DFT results

NbNi2Ag in P4/mmm by HSE06 hybrid DFT → formation energy 0.10 eV per atom
VInF3 in Pm-3m, -2% biaxial strain in the (111) plane by HSE06 hybrid DFT → volume 14.7 Å³ per atom
CdHg3O4 in #6, under biaxial strain of -2% in the (010) plane by rVV10 → computed smallest direct gap 1.108 eV
AsBe2P3Si2 in #5 by HSEsol → computed band gap 1.57 eV
Ga2SSe2 in I41md by DFT (PBEsol) → volume 27.2 Å³ per atom
Cu2GeMgTe4 in #121, under biaxial strain of +1.5% in the (001) plane by r2SCAN meta-GGA → energy relative to the unstrained cell 2.388 meV/atom, mean in-plane stress, positive in tension 0.886 GPa
L12 Fe3Ga, +3% shear, axes [001] and [110] by PBEsol+DMFT → largest lasting moment of a d shell in the paramagnet 1.767 μB, largest instantaneous moment of a d shell 2.319 μB
AuBa2ClO2 in #166, under biaxial strain of +2% in the (11-20) plane by DFT (PBEsol) (remark: without LO-TO splitting) → highest zone-center phonon frequency 584 cm⁻¹
Cs2F6Pt in #225 by WC → computed band gap 2.88 eV
Heusler Cu2InY in #225 by r2SCAN meta-GGA → computed band gap 0.00 eV
BeMgN2Sr in #107 by r2SCAN meta-GGA → hole mass (harmonic mean over directions) 0.728 m_e
As4CuZr2 in #115 by LDA (VWN) → computed band gap 0.00 eV
geikielite (MgO3Ti) in #148, uniaxial [0001] strain of -4.5% by r2SCAN meta-GGA → energy relative to the unstrained cell 17.09 meV/atom, uniaxial stress, positive in tension -11.53 GPa
HfO3Zn in #161, at the lattice parameters of ZnGeO3 by HSE06 hybrid DFT → computed band gap 6.11 eV
CrNbO6Sr2 in #12, uniaxially strained by +3% along [010], zero transverse strain by r2SCAN+rVV10 (remark: not the ground state) → largest spin moment on one atom 2.501 μB
AsLa2O2 in #139 by WC → volume 21.0 Å³ per atom
Cl6KLiPd in #149, under biaxial strain of -0.8% in the (11-20) plane by DD-RSH-CAM → computed smallest direct gap 4.307 eV
NbPtSn2Te8 in #10 by rVV10 → formation energy -0.18 eV per atom
CSi3 in #187, under biaxial strain of +1.5% in the (0001) plane by GFN1-xTB (tight binding) → lowest optical phonon at the zone centre (negative if imaginary) 86.48 cm⁻¹
C6Mo5Zr in #123 by r2SCAN meta-GGA → formation energy -0.07 eV per atom
LaMn3Ti2 in #123 by DFT (PBEsol) → formation energy 0.07 eV per atom
CHfN3Ti3 in #221 by PET-OMAD-S (machine-learned potential) (remark: without LO-TO splitting) → highest zone-center phonon frequency 613 cm⁻¹
CGaNbTi in #164 by optB88-vdW → volume 14.3 Å³ per atom
Al2AsIn3Sb4 in #160, under biaxial strain of +1% in the (10-10) plane by r2SCAN meta-GGA (remark: without LO-TO splitting) → highest zone-center phonon frequency 345 cm⁻¹